Computed values

* Br1 I1 Nb1 S2 in P1̄: rVV10 electron band mass 1.23 m0
* Cd2HgS2Se in Imm2: PBEsol+U (remark: doubtful: the gap is so narrow that the bands may be inverted) electron band mass 0.03 m0
* MgCdHg₂S₄ (magnesium cadmium mercury sulfide) in I4̄2m: SOGGA11 electron band mass 0.21 m0
* Li₃InAl₂Te₆ (lithium indium aluminum telluride) in I4̄: MVS electron band mass 0.62 m0
* Br1 F3 I4 in Imm2: HSE06+D3(BJ) electron band mass 0.63 m0
* Mg1 S6 Se1 Zn6 in R3m: DFT-PBEsol electron band mass 0.16 m0
* NaCaP (sodium calcium phosphide) in F4̄3m: SCAN electron band mass 0.65 m0
* LiCdCl₃ (lithium cadmium chloride) in Pm3̄m: DFT-r2SCAN electron band mass 0.28 m0
* Ge4 O1 S7 in P1: r2SCAN+rVV10 electron band mass 0.84 m0
* Cs4AuHCl2 in P2/m: optB86b-vdW electron band mass 0.50 m0
* Na1 S1 Sb1 Se1 in R3m: DFT-PBEsol electron band mass 0.18 m0
* LuCuOS in R-3m: DFT-r2SCAN electron band mass 0.32 m0
* BGa2As2Sb in P3m1: HLE17 electron band mass 0.06 m0
* Cd3 Mg2 Se3 Te2 in R3m: DFT-r2SCAN electron band mass 0.13 m0
* Cu2 La1 O2 Te2 Y1 in P4mm: DFT-HSE06 electron band mass 1.35 m0
* Mg2 Se3 Te2 Zn3 in Cm: DFT-r2SCAN electron band mass 0.16 m0